Crystal; Symmetry; Method; Result
rhombohedral PrUO4; R-3m; r2SCAN+U; effective mass of holes in the a–b plane 3.1 m₀
monoclinic CsCdRuBr6; C2; r2SCAN+rVV10; "c-axis hole mass mh,c 5.3 m₀; b-axis hole effective mass 22 m₀; hole effective mass perpendicular to the bc plane 43 m₀"
orthorhombic YbAlPO; Pmc21; r2SCAN meta-GGA; "c-axis hole mass mh,c 5.5 m₀; b-axis hole effective mass 12 m₀"
triclinic C13H11NO3S; P-1; r2SCAN+rVV10; "hole effective mass mh* at 17° from [010] 3.9 m₀; effective mass of holes at 25° to the a-axis 5.0 m₀; hole mass 21° off the ab-plane normal 7.9 m₀"